DFT results

YScGa in P4/nmm by HSE06 → calculated band gap 0.00 eV
CuNbRu in P63/mmc by HISS+SOC → calculated band gap 0.00 eV
C3Si2Ti in P3m1 by MS0 → calculated band gap 1.52 eV
Cd2Hg2Se5Zn in R3m by optB86b-vdW → calculated band gap 0.00 eV
Mn3Ni2 in Immm by PBEsol → calculated band gap 0.00 eV
Al3AsP2 in Cm by optPBE-vdW → calculated band gap 1.54 eV
B1 zinc(II) oxide, +3.6% shear strain between [110] and [001] by HSE03 → calculated band gap 2.36 eV [lab value: unstrained ZnO (P63mc): band gap = 3.37 eV (300 K)]
Mg2N2Zn in I4/mmm, at 16 GPa by LC-ωPBE → calculated band gap 5.94 eV
ZrPdAg in I4mm by AM05 → calculated band gap 0.00 eV
CdMgS3Zn in R3m, +1% uniaxial strain along [11-20] by optB88-vdW → calculated band gap 1.63 eV
CdPb2SeTe2 in I-4m2, on the lattice of CdHg2SeTe2 by HSEsol → calculated band gap 0.54 eV
BeCdPo2 in Pmn21 by HSE06 → calculated band gap 0.85 eV
Ba10SrLa in I4/mmm by r2SCAN → calculated band gap 0.00 eV
chalcopyrite silver aluminum disulfide, at 1.5 GPa by LDA → calculated band gap 1.82 eV [lab value: AgAlS2 (chalcopyrite, I-42d) at ambient pressure: band gap = 3.13 eV]
BiSbO4 in I41/a by HSE06 → calculated band gap 3.79 eV
AgLi2LaP2 in P-3m1 by GW (G0W0 from r2SCAN) → calculated band gap 0.68 eV